Simulation summary

Crystal	Symmetry	Method	D(E) averaged from about 0.4 eV below to about 0.4 eV above E_F [states/eV per atom]
MgIr2O6	P42/mnm	HSE	0.234